First-principles data

GGA-PBE gives the (110) surface plane of LaAu2Sn (space group Fm-3m) (t_film = 5.1 Å) a surface energy of 0.78 J/m2.
MACE-MPA-0 (machine-learned potential) predicts that the (010) surface plane of ordered Sc0.5In0.5N (space group C2/m) (t_film = 8.1 Å) has a surface energy of 1.90 J/m2.
DFT-LDA predicts that the (010) surface plane of KYC4 (space group C2/m) (t_film = 3.9 Å) (remark: doubtful: it includes the strain energy of another functional's geometry) has a surface energy of 0.59 J/m2.
GGA-PBE gives the (110) surface plane of Fe2CoNi (space group P4/mmm) (t_film = 6.2 Å) a surface energy of 1.95 J/m2.